The (100) surface plane of La₂NiAl₄Ge₂ (#139) (4.2-Å-thick slab) was studied in HISS+SOC, where its calculated bandgap equals 0.00 eV.